DFT results

## LaRuPtSi2 (P4/nmm, tetragonal)
SevenNet-l3i5 (machine-learned potential) results
heat of formation: -1.02 eV/atom